formula	space group	case	method	remark	result
SnVTiS6	No. 146	two-dimensional structure, 2-layer stack	r²SCAN+D3(BJ)	doubtful: the cells may differ in a second way, such as a distortion that only some of them made, so their differences needn't come from the stated change	work function Φ 5.91 eV
galena (lead sulfide)	-	neutral Pb self-interstitial, 32 atoms per supercell	r2SCAN	doubtful	net spin magnetization integrated over the cell 0.426 Bohr magnetons; maximum site-projected spin moment 0.043 Bohr magnetons
Ba3SrTa2O9	P-3m1	Rb substituting for Ba (12-fold site), 11.1% Rb	HISS	-	calculated maximum gap around the Fermi energy 5.111 eV; calculated HOMO-LUMO energy gap ΔEHL 0.017 eV; net spin magnetization integrated over the cell 1 Bohr magnetons; maximum site-projected spin moment 0.141 Bohr magnetons
In2Sc2S	No. 166	-	r²SCAN+SOC	-	E_form -1.05 eV per atom
Zr2Ti4TaMoGe4	I4mm	-	HSE06	-	mean atomic volume 16.7 A^3/atom
SnZnSc2N4	No. 6	Cd substituting for Zn, sublattice concentration 1/4	DD-r²SCANH	-	calculated maximum gap around the Fermi energy 2.152 eV; calculated HOMO-LUMO energy gap ΔEHL 2.152 eV
Mo3CrC2N2 (11-20) surface	No. 156	7.0-Å-thick slab	r2SCAN	doubtful	work function Φ 4.11 eV
Ge2Si	No. 5	B substituting for Si (next to 2 Ge and 2 Si), sublattice concentration 1/16	r2SCAN	-	calculated maximum gap around the Fermi energy 1.039 eV; calculated HOMO-LUMO energy gap ΔEHL 0.000 eV